Computed values

formula	symmetry	system	method	remark	result
V5O12	P1	neutral O vacancy (site 8 of 12), 34-atom cell	HSE06	-	calculated widest gap near the Fermi level 2.071 eV; calculated gap between filled and empty levels 2.071 eV; net spin moment of the cell 4 μB; largest spin moment on one atom 0.798 μB
intermetallic Sc3Zn2In	P4/mmm	Mg substitutional on In, 25% Mg	r²SCAN	-	density of states within about 0.4 eV of the Fermi level 0.692 states/eV per atom
yttrium copper silver selenide (Y4CuAg3Se8)	P3m1	-	PBEsol	-	volume 24.5 Å³/atom
Ga4Al3AsSb6	Cm	Si substitutional on Ga (site 3 of 4), 1 in 12	PBEsol	doubtful	substitution energy 1.05 eV
intermetallic TiGa6	P6_3/mmc	neutral Ti on the Ga site (site 1 of 2), 28-atom cell, Ga-rich	WC	doubtful: it includes the strain energy of another functional's geometry	defect formation energy 1.74 eV
Zr2AlC	R-3m	neutral Zr-on-Al antisite, 28-atom cell, from the pure elements	HSE06	doubtful: it includes the strain energy of another functional's geometry	defect formation energy 1.46 eV
CaCu4Si3	P4/mmm	Pb substituting for Si (5-fold site), 1 in 12	r²SCAN	doubtful	substitution energy 0.81 eV
indium aluminum phosphide (In2AlP3)	C222_1	neutral Al vacancy, 24-atom cell, from the pure elements	r2SCAN+D4	-	defect formation energy 5.45 eV
hR24-tungsten triboride	R-3m	-	HSE06	-	calculated band gap 0.00 eV
lanthanum iron carbide (La3FeC3)	Cmcm	-	r²SCAN	doubtful	bulk modulus 89 GPa
strontium hafnium sulfide (Sr2HfS4)	Pbam	(100)-oriented surface, 18.2 Å film	r²SCAN	-	surface energy 0.91 J/m2
scandium gallium nitride (Sc6Ga2N)	Fm-3m	(111)-oriented surface, 5.0 Å film	HSE06	doubtful: it includes the strain energy of another functional's geometry	surface energy 1.34 J/m2
intermetallic BaPt2Zn4	-	(100)-oriented film, about 8 Å thick (on the ordered crystal's own axes), with Mg for the outermost Zn	HSE06	-	density of states within about 0.2 eV of the Fermi level 0.333 states/eV per atom
L10 VIr	P4/mmm	Pt substitutional on vanadium, 1 in 16	PBEsol	-	substitution energy 0.31 eV
CuAlSeS	Cc	-	PBEsol	-	transverse speed of sound in a polycrystal 2.749 km/s; elastic Debye temperature 340.1 K
Mg3H4Si2O9	P31m	2D form, 2 layers	HSE12	doubtful	ionization energy 1.83 eV
intermetallic CaZnSn	Pnma	(001)-oriented surface, 4.0 Å film	AM05	doubtful: it includes the strain energy of another functional's geometry	surface energy 0.90 J/m2
Y4SbAsSe2	P2/m	neutral As on the Se site (site 1 of 2), 32-atom cell, from the pure elements	PET-MAD-S 1.6 (machine-learned potential)	-	defect formation energy 0.49 eV
scandium iron arsenide (ScFe4As2)	P4_2/mnm	-	LDA	-	net moment 0.77 μB/atom
ordered Hf1.5Zr0.5O	C2/m	-	r²SCAN	-	volume 15.4 Å³/atom
intermetallic AuCu3	Pmmm	Pd substitutional on Au, 1 in 8	r²SCAN	-	density of states within about 0.4 eV of the Fermi level 0.279 states/eV per atom
HfNiGe	Pnma	(010) surface, 5.7 Å film	HSE06	-	calculated band gap 0.00 eV
magnesium lanthanum germanide (Mg6La2Ge3)	-	(10-10)-oriented film, about 7 Å thick (on the ordered crystal's own axes), with Pb for the outermost Ge	optB86b-vdW	-	work function 3.92 eV
Au2Ag3Zn6	C2/m	-	r²SCAN	-	volume 16.5 Å³/atom
bismuth gallium oxide (BiGaO3)	P2_1/c	Zn substitutional on Ga, 1 in 8	PBEsol	-	calculated widest gap near the Fermi level 2.837 eV; calculated gap between filled and empty levels 0.038 eV
natisite-type Na2TiGeO5	-	neutral H at an interstitial site, 36-atom cell, from the pure elements	r2SCAN+D3(BJ)	-	defect formation energy 1.96 eV
SrAl2Ge2O8	P-3	(11-20)-oriented surface, 8.0 Å film	LDA	-	electron affinity 4.05 eV
scandium manganese germanide (ScMnGe)	P4/nmm	(100)-oriented surface, 9.5 Å film	HSE06	-	density of states within about 0.2 eV of the Fermi level 0.391 states/eV per atom; spin polarisation near the Fermi level -9.49 %; largest spin moment on one atom 3.789 μB
HfSiC2	P-4m2	neutral Li at an interstitial site, 32-atom cell	r²SCAN	-	largest shift of a host atom 0.126 Å
W6Fe7	R-3m	(10-11) surface, 8.0 Å film	EAM (force field)	-	surface energy 2.85 J/m2
YSc2Pd4Zn	R-3m	(11-20) surface, 4.6 Å film	PBEsol	-	work function 3.47 eV
La2RhGa	P21/m	(010) surface, 3.9 Å film	r²SCAN	-	mean distance to the nearest neighbour 2.572 Å; distance between the film's outermost nuclei 2.049 Å; shortest distance between two atoms 2.532 Å